DFT results

β-manganese(II) sulfide (F$\bar{4}$3m) by LDA (remark: the same as its TO mode, since it is a metal in this method) → zone-centre longitudinal optic mode frequency 464 cm⁻¹
SrIn2As2 (P63/mmc) by HSE06 → computed VBM–CBM gap 0.19 eV